the second transition state in the aqueous cleavage of the Hf-N bond of HfF3-NH2 (a cluster model of the oxidised surface of a nitride of Hf) by F⁻ (3 further explicit waters, etchant at 1 mol/L, a path on which the metal first binds the new group; at this point: Hf-N breaks) was studied in B3LYP-D4/C-PCM, where its Hf–N distance to the leaving group equals 3.061 Å and its modulus of the imaginary frequency ωi equals 126 1/cm.

Within B3LYP-D4/C-PCM, the Hf(OH)3-NHHf(OH)3 cluster (model of an oxidised hafnium nitride surface) at the second transition state of aqueous Hf-N cleavage by HF (3 further explicit waters, etchant at 1 mol/L, a path on which the metal first binds the new group; at this point: Hf-N breaks) is found to have a Hf–N distance to the leaving group of 3.399 Å and a modulus of the imaginary frequency ωi of 103 1/cm.

Within B3LYP-D4/C-PCM, the second transition state in the aqueous cleavage of the Hf-N bond of Hf(OH)3-NHHf(OH)3 (a cluster model of the oxidised surface of a nitride of Hf) by H3PO4 (3 further explicit waters, etchant at 1 mol/L, a path on which the metal first binds the new group; at this point: Hf-O forms) is found to have a Hf–N distance to the leaving group of 2.253 Å, a modulus of the imaginary frequency ωi of 95 1/cm, a bond-forming Hf–O distance of 2.939 Å and an angle between the forming bond and the leaving-group bond of 70 deg.